compound	case	functional	remark	result
amorphous In-Ga-Zn oxide (In:Ga:Zn = 1:2:1)	defect-free, quenched sample 1	LAK ΔSCF on r2SCAN geometries	such values missed their lab check; a learned potential made the glass	Δ[EB(O 1s) − EB(In 3d)] (mean binding energies, relative to crystalline In₂O₃) 0.21 eV; change in the site-averaged binding-energy spacing ΔEB(O 1s − Ga 2p) on going from crystalline β-Ga₂O₃ to the sample -0.16 eV; Δ[EB(O 1s) − EB(Zn 2p)] (mean binding energies, relative to crystalline ZnO) -0.20 eV
amorphous In-Ga-Zn-O (In:Ga:Zn = 1:3:6)	defect-free	HSE06 ΔSCF on r2SCAN geometries	such values missed their lab check; a learned potential made the glass	change in the mean binding-energy difference O 1s less In 3d (relative to crystalline In2O3, highest of 4 quenched samples) 0.33 eV; 1-standard-deviation spread of the change in the mean oxygen 1s minus indium 3d binding energy difference over 4 quenched samples 0.13 eV; change in the mean binding-energy difference O 1s less Zn 2p (relative to crystalline ZnO, mean over 4 quenched samples) -0.21 eV; change in the mean binding-energy difference O 1s less Zn 2p (relative to crystalline ZnO, lowest of 4 quenched samples) -0.22 eV; change in the mean binding-energy difference O 1s less Zn 2p (relative to crystalline ZnO, highest of 4 quenched samples) -0.20 eV; 1-standard-deviation spread of the change in the mean oxygen 1s minus zinc 2p binding energy difference over 4 quenched samples 0.01 eV
amorphous In-Ga-Zn-O (In:Ga:Zn = 1:1:2)	defect-free	LAK ΔSCF on r2SCAN geometries	such values missed their lab check; a learned potential made the glass	change in the mean binding-energy difference O 1s less In 3d (relative to crystalline In2O3, highest of 6 quenched samples) 0.22 eV; 1-standard-deviation spread of the change in the mean oxygen 1s minus indium 3d binding energy difference over 6 quenched samples 0.06 eV; change in the mean binding-energy difference O 1s less Zn 2p (relative to crystalline ZnO, mean over 6 quenched samples) -0.34 eV; change in the mean binding-energy difference O 1s less Zn 2p (relative to crystalline ZnO, lowest of 6 quenched samples) -0.39 eV; change in the mean binding-energy difference O 1s less Zn 2p (relative to crystalline ZnO, highest of 6 quenched samples) -0.30 eV; 1-standard-deviation spread of the change in the mean oxygen 1s minus zinc 2p binding energy difference over 6 quenched samples 0.03 eV
amorphous In-Ga-Zn oxide (In:Ga:Zn = 4:1:1)	defect-free, quenched sample 3	HSE06 ΔSCF on r2SCAN geometries	such values missed their lab check; a learned potential made the glass	Δ[EB(O 1s) − EB(In 3d)] (mean binding energies, relative to crystalline In₂O₃) -0.09 eV; change in the site-averaged binding-energy spacing ΔEB(O 1s − Ga 2p) on going from crystalline β-Ga₂O₃ to the sample -0.40 eV; Δ[EB(O 1s) − EB(Zn 2p)] (mean binding energies, relative to crystalline ZnO) -0.63 eV
amorphous phase of InGaZnO₄ (270 K/ps quench)	defect-free, quenched sample 8	HSE06 ΔSCF on r2SCAN geometries	such values missed their lab check; a learned potential made the glass	Δ[EB(O 1s) − EB(In 3d)] (mean binding energies, relative to crystalline In₂O₃) -0.03 eV; change in the site-averaged binding-energy spacing ΔEB(O 1s − Ga 2p) on going from crystalline β-Ga₂O₃ to the sample -0.42 eV; Δ[EB(O 1s) − EB(Zn 2p)] (mean binding energies, relative to crystalline ZnO) -0.57 eV
amorphous In-Ga-Zn oxide (In:Ga:Zn = 1:1:4)	defect-free	r2SCAN ΔSCF	such values missed their lab check; a learned potential made the glass	change in the mean binding-energy difference O 1s less In 3d (relative to crystalline In2O3, highest of 4 quenched samples) 0.20 eV; 1-standard-deviation spread of the change in the mean oxygen 1s minus indium 3d binding energy difference over 4 quenched samples 0.07 eV; change in the mean binding-energy difference O 1s less Zn 2p (relative to crystalline ZnO, mean over 4 quenched samples) -0.30 eV; change in the mean binding-energy difference O 1s less Zn 2p (relative to crystalline ZnO, lowest of 4 quenched samples) -0.37 eV; change in the mean binding-energy difference O 1s less Zn 2p (relative to crystalline ZnO, highest of 4 quenched samples) -0.15 eV; 1-standard-deviation spread of the change in the mean oxygen 1s minus zinc 2p binding energy difference over 4 quenched samples 0.1 eV
In-Zn-O in the amorphous phase (In:Zn at. ratio 1:2)	defect-free, quenched sample 2	HSE06 ΔSCF on r2SCAN geometries	such values missed their lab check; a learned potential made the glass	Δ[EB(O 1s) − EB(In 3d)] (mean binding energies, relative to crystalline In₂O₃) 0.01 eV; Δ[EB(O 1s) − EB(Zn 2p)] (mean binding energies, relative to crystalline ZnO) -0.46 eV
amorphous In-Ga-Zn-O (In:Ga:Zn = 4:2:3)	defect-free, quenched sample 6	HSE06 ΔSCF on r2SCAN geometries	such values missed their lab check; a learned potential made the glass	Δ[EB(O 1s) − EB(In 3d)] (mean binding energies, relative to crystalline In₂O₃) 0.07 eV; change in the site-averaged binding-energy spacing ΔEB(O 1s − Ga 2p) on going from crystalline β-Ga₂O₃ to the sample -0.29 eV; Δ[EB(O 1s) − EB(Zn 2p)] (mean binding energies, relative to crystalline ZnO) -0.20 eV
In-Ga-O in the amorphous phase (In:Ga at. ratio 1:1)	defect-free, quenched sample 2	r2SCAN ΔSCF	such values missed their lab check; a learned potential made the glass	Δ[EB(O 1s) − EB(In 3d)] (mean binding energies, relative to crystalline In₂O₃) 0.06 eV; change in the site-averaged binding-energy spacing ΔEB(O 1s − Ga 2p) on going from crystalline β-Ga₂O₃ to the sample -0.36 eV
amorphous In-Ga-Zn oxide (In:Ga:Zn = 2:1:3)	defect-free, quenched sample 2	HSE06 ΔSCF on r2SCAN geometries	such values missed their lab check; a learned potential made the glass	Δ[EB(O 1s) − EB(In 3d)] (mean binding energies, relative to crystalline In₂O₃) -0.03 eV; change in the site-averaged binding-energy spacing ΔEB(O 1s − Ga 2p) on going from crystalline β-Ga₂O₃ to the sample -0.36 eV; Δ[EB(O 1s) − EB(Zn 2p)] (mean binding energies, relative to crystalline ZnO) -0.30 eV
In₂O₃ (amorphous)	defect-free, quenched sample 1	r2SCAN ΔSCF	such values missed their lab check; a learned potential made the glass	Δ[EB(O 1s) − EB(In 3d)] (mean binding energies, relative to crystalline In₂O₃) -0.14 eV
amorphous In-Ga-Zn oxide (In:Ga:Zn = 2:1:2)	defect-free, quenched sample 4	r2SCAN ΔSCF	such values missed their lab check; a learned potential made the glass	Δ[EB(O 1s) − EB(In 3d)] (mean binding energies, relative to crystalline In₂O₃) 0.03 eV; change in the site-averaged binding-energy spacing ΔEB(O 1s − Ga 2p) on going from crystalline β-Ga₂O₃ to the sample -0.43 eV; Δ[EB(O 1s) − EB(Zn 2p)] (mean binding energies, relative to crystalline ZnO) -0.49 eV
amorphous In-Zn oxide (In:Zn = 1:3)	defect-free, quenched sample 3	r2SCAN ΔSCF	such values missed their lab check; a learned potential made the glass	Δ[EB(O 1s) − EB(In 3d)] (mean binding energies, relative to crystalline In₂O₃) 0.03 eV; Δ[EB(O 1s) − EB(Zn 2p)] (mean binding energies, relative to crystalline ZnO) -0.46 eV
amorphous In-Ga-Zn-O (In:Ga:Zn = 2:1:1)	defect-free, quenched sample 3	LAK ΔSCF on r2SCAN geometries	such values missed their lab check; a learned potential made the glass	Δ[EB(O 1s) − EB(In 3d)] (mean binding energies, relative to crystalline In₂O₃) -0.03 eV; change in the site-averaged binding-energy spacing ΔEB(O 1s − Ga 2p) on going from crystalline β-Ga₂O₃ to the sample -0.42 eV; Δ[EB(O 1s) − EB(Zn 2p)] (mean binding energies, relative to crystalline ZnO) -0.54 eV
amorphous In-Ga-Zn-O (In:Ga:Zn = 2:2:1)	defect-free	LAK ΔSCF on r2SCAN geometries	such values missed their lab check; a learned potential made the glass	change in the mean binding-energy difference O 1s less In 3d (relative to crystalline In2O3, highest of 8 quenched samples) 0.14 eV; 1-standard-deviation spread of the change in the mean oxygen 1s minus indium 3d binding energy difference over 8 quenched samples 0.06 eV; change in the mean binding-energy difference O 1s less Zn 2p (relative to crystalline ZnO, mean over 8 quenched samples) -0.30 eV; change in the mean binding-energy difference O 1s less Zn 2p (relative to crystalline ZnO, lowest of 8 quenched samples) -0.50 eV; change in the mean binding-energy difference O 1s less Zn 2p (relative to crystalline ZnO, highest of 8 quenched samples) -0.15 eV; 1-standard-deviation spread of the change in the mean oxygen 1s minus zinc 2p binding energy difference over 8 quenched samples 0.12 eV
amorphous In-Ga-Zn-O (In:Ga:Zn = 2:3:1)	defect-free, quenched sample 2	r2SCAN ΔSCF	such values missed their lab check; a learned potential made the glass	Δ[EB(O 1s) − EB(In 3d)] (mean binding energies, relative to crystalline In₂O₃) 0.04 eV; change in the site-averaged binding-energy spacing ΔEB(O 1s − Ga 2p) on going from crystalline β-Ga₂O₃ to the sample -0.19 eV; Δ[EB(O 1s) − EB(Zn 2p)] (mean binding energies, relative to crystalline ZnO) -0.47 eV
In-Ga-O in the amorphous phase (In:Ga at. ratio 2:1)	defect-free, quenched sample 1	r2SCAN ΔSCF	such values missed their lab check; a learned potential made the glass	Δ[EB(O 1s) − EB(In 3d)] (mean binding energies, relative to crystalline In₂O₃) 0.06 eV; change in the site-averaged binding-energy spacing ΔEB(O 1s − Ga 2p) on going from crystalline β-Ga₂O₃ to the sample -0.36 eV
amorphous In-Ga-Zn oxide (In:Ga:Zn = 1:3:2)	defect-free, quenched sample 1	LAK ΔSCF on r2SCAN geometries	such values missed their lab check; a learned potential made the glass	Δ[EB(O 1s) − EB(In 3d)] (mean binding energies, relative to crystalline In₂O₃) 0.20 eV; change in the site-averaged binding-energy spacing ΔEB(O 1s − Ga 2p) on going from crystalline β-Ga₂O₃ to the sample -0.24 eV; Δ[EB(O 1s) − EB(Zn 2p)] (mean binding energies, relative to crystalline ZnO) -0.19 eV
amorphous In-Ga-Zn-O (In:Ga:Zn = 5:1:6)	defect-free	HSE06 ΔSCF on r2SCAN geometries	such values missed their lab check; a learned potential made the glass	change in the mean binding-energy difference O 1s less In 3d (relative to crystalline In2O3, highest of 4 quenched samples) -0.05 eV; 1-standard-deviation spread of the change in the mean oxygen 1s minus indium 3d binding energy difference over 4 quenched samples 0.02 eV; change in the mean binding-energy difference O 1s less Zn 2p (relative to crystalline ZnO, mean over 4 quenched samples) -0.42 eV; change in the mean binding-energy difference O 1s less Zn 2p (relative to crystalline ZnO, lowest of 4 quenched samples) -0.48 eV; change in the mean binding-energy difference O 1s less Zn 2p (relative to crystalline ZnO, highest of 4 quenched samples) -0.31 eV; 1-standard-deviation spread of the change in the mean oxygen 1s minus zinc 2p binding energy difference over 4 quenched samples 0.08 eV
amorphous In-Ga-Zn-O (In:Ga:Zn = 5:1:3)	defect-free, quenched sample 2	r2SCAN ΔSCF	such values missed their lab check; a learned potential made the glass	Δ[EB(O 1s) − EB(In 3d)] (mean binding energies, relative to crystalline In₂O₃) 0.01 eV; change in the site-averaged binding-energy spacing ΔEB(O 1s − Ga 2p) on going from crystalline β-Ga₂O₃ to the sample -0.42 eV; Δ[EB(O 1s) − EB(Zn 2p)] (mean binding energies, relative to crystalline ZnO) -0.59 eV
amorphous In-Ga-Zn-O (In:Ga:Zn = 3:1:2)	defect-free, quenched sample 1	r2SCAN ΔSCF	such values missed their lab check; a learned potential made the glass	Δ[EB(O 1s) − EB(In 3d)] (mean binding energies, relative to crystalline In₂O₃) -0.04 eV; change in the site-averaged binding-energy spacing ΔEB(O 1s − Ga 2p) on going from crystalline β-Ga₂O₃ to the sample -0.44 eV; Δ[EB(O 1s) − EB(Zn 2p)] (mean binding energies, relative to crystalline ZnO) -0.46 eV
In-Ga-O in the amorphous phase (In:Ga at. ratio 3:1)	defect-free, quenched sample 4	r2SCAN ΔSCF	such values missed their lab check; a learned potential made the glass	Δ[EB(O 1s) − EB(In 3d)] (mean binding energies, relative to crystalline In₂O₃) -0.02 eV; change in the site-averaged binding-energy spacing ΔEB(O 1s − Ga 2p) on going from crystalline β-Ga₂O₃ to the sample -0.34 eV
amorphous In-Ga-Zn-O (In:Ga:Zn = 1:4:1)	defect-free, quenched sample 2	LAK ΔSCF on r2SCAN geometries	such values missed their lab check; a learned potential made the glass	Δ[EB(O 1s) − EB(In 3d)] (mean binding energies, relative to crystalline In₂O₃) 0.31 eV; change in the site-averaged binding-energy spacing ΔEB(O 1s − Ga 2p) on going from crystalline β-Ga₂O₃ to the sample -0.13 eV; Δ[EB(O 1s) − EB(Zn 2p)] (mean binding energies, relative to crystalline ZnO) -0.09 eV